Calculated properties

- O vacancy with added 2 H near the interface of amorphous Al2O3 on ZnO(11-20), 0.5 Å from interface 1 on the ZnO side: hybrid DFT (HSE06) (remark: one site in one model; the passivant doesn't stay bonded at the defect; a nearby site is lower; a lower state of another sort isn't counted; not checked against measurements) binding energy (positive if bound) relative to 2 separate atoms of interstitial H 5.5 Å into the ZnO (Fermi level at the VBM of ZnO) 1.32 eV, binding energy (positive if bound) relative to 2 separate atoms of interstitial H 5.5 Å into the ZnO (Fermi level at mid-gap of ZnO) 1.32 eV